DFT results

At the HSE06 level, NbW3Al2N6 (R3) shows an incompressibility of 273 GPa.

At the HSE06 level, a neutral manganese-on-zinc antisite (Mn_Zn) (6-fold site) in MnZn2WO6 (R3) (40-atom cell) (remark: not the ground state) shows a mean radial shift ⟨Δr⟩ of the defect's first neighbours (negative if inward) of 0.039 Å and a largest host-atom relaxation distance of 0.077 Å.

According to PBEsol, the Sc4FeGa3(1 1 0) surface (P4/mmm) (4.5 Å film) has a WF of 3.39 eV.

At the mBJ level, substitutional antimony on the silicon site (Sb_Si) (site 4 of 8) in GeSi2 (Pm) (1 in 16) shows a computed widest band gap in the vicinity of the Fermi level of 0.896 eV and a computed highest occupied to lowest unoccupied eigenvalue gap of 0.000 eV.

According to r²SCAN, the (10-10) surface of La6IrCo (R-3) (5.9 Å film) has a surface energy γ of 0.49 J m⁻².

According to TM, the (001) surface of PdIn (P213) (10.4 Å film) (remark: doubtful) has a density of states within about 0.2 eV of the Fermi energy of 0.352 states/eV per atom.

According to PBEsol, delafossite copper gallium oxide has an E_onset (α = 10 μm⁻¹) of 2.565 eV, a reflectivity R(λ = 589 nm) of 22.61 %, a RI at 589 nm of 2.813, an Im(ñ) at 589 nm of 0.014, a RI at 193 nm of 1.686 and an Im(ñ) at 193 nm of 1.072.

According to vdW-DF2, substitutional aluminum on the tin site (Al_Sn) in HfPd9Sn2 (P4/mmm) (1 in 4) has a density of states within about 0.4 eV of the Fermi energy of 0.307 states/eV per atom.

At the r²SCAN level, a neutral O vacancy (site 2 of 3) in RhPO5 (C2/c) (28-atom cell, from the pure elements) shows an energy of formation of 1.69 eV.

According to HSE06, substitutional rhodium on the gallium site (Rh_Ga) in hexagonal YGaO3 (P63cm) (1 in 6) has a computed widest band gap in the vicinity of the Fermi level of 2.453 eV, a computed highest occupied to lowest unoccupied eigenvalue gap of 2.453 eV, a total magnetic moment per cell of 2 Bohr magnetons and a largest local magnetic moment (spin contribution) of 1.304 Bohr magnetons.

At the PBEsol level, a neutral Ni vacancy (next to 6 Fe and 6 Ni) in Fe2Ni7 (P-31m) (27-atom cell) shows a density of states within about 0.4 eV of the Fermi energy of 1.164 states/eV per atom, a DOS spin polarization near E_F of -54.62 %, a total magnetic moment per cell of 28.89 Bohr magnetons and a largest local magnetic moment (spin contribution) of 2.693 Bohr magnetons.

According to SCAN+rVV10, the neutral silicon vacancy (V_Si) (site 4 of 5) in MoSi5C6 (P3m1) (48-atom cell, from the pure elements) (remark: doubtful: it includes the strain energy of another functional's geometry) has an energy of formation of 6.78 eV.

According to r²SCAN, substitutional zirconium on the lutetium site (Zr_Lu) in LuMoO4 (C2/c) (1 in 4) has a substitution energy of 0.67 eV.

At the PBEsol level, the (0 0 1) surface of manganese (Mn) (Pm-3n) (11.5 Å film) (remark: doubtful) shows a density of states within about 0.2 eV of the Fermi energy of 1.526 states/eV per atom, a DOS spin polarization near E_F of 2.34 % and a largest local magnetic moment (spin contribution) of 3.395 Bohr magnetons.

According to HSE03, MgCu9Sn2 (C2/m) has a density of states within about 0.4 eV of the Fermi energy of 0.277 states/eV per atom.

At the r2SCAN+rVV10 level, the YNiGe2(1 0 0) surface (Cmcm) (6.1 Å film) (remark: doubtful: it includes the strain energy of another functional's geometry) shows a surface energy γ of 1.61 J m⁻².

At the DD-PBE0 level, the neutral sulfur vacancy (V_S) (site 2 of 5) in CdZn5S5Se (Cm) (36-atom cell) shows a computed widest band gap in the vicinity of the Fermi level of 2.589 eV and a computed highest occupied to lowest unoccupied eigenvalue gap of 2.589 eV.

At the LDA level, PdAlPb (F-43m) shows a density of states within about 0.4 eV of the Fermi energy of 0.349 states/eV per atom.

According to HSEsol, a neutral rubidium self-interstitial (Rb_i) in RbO8 (P4/mmm) (36-atom cell) has a density of states within about 0.4 eV of the Fermi energy of 0.307 states/eV per atom.

According to r2SCAN+D3(BJ), substitutional germanium on the phosphorus site (Ge_P) (site 1 of 8) in ordered In0.625Al0.375P (Cm) (1 in 16) (remark: doubtful: the moment doesn't fit the electron count, so bands are partly filled on this k-mesh) has a total magnetic moment per cell of 0.556 Bohr magnetons and a largest local magnetic moment (spin contribution) of 0.142 Bohr magnetons.

According to PET-MAD-S 1.6 (machine-learned potential), LaYAuZn (P4mm) has a heat of formation of -0.61 eV per atom.

According to WC, the neutral strontium vacancy (V_Sr) in sodium strontium orthoborate (NaSrBO3) (P21/c) (48-atom cell) has a computed widest band gap in the vicinity of the Fermi level of 4.027 eV and a computed highest occupied to lowest unoccupied eigenvalue gap of 0.000 eV.

According to HSE06, the IrNiSi(0 0 1) surface (P4/nmm) (11.9 Å film) has a WF of 5.27 eV.

According to SCAN+rVV10, Ba2MgAl2As4 (C2/m) has an electron effective mass m* of 0.33 m_e.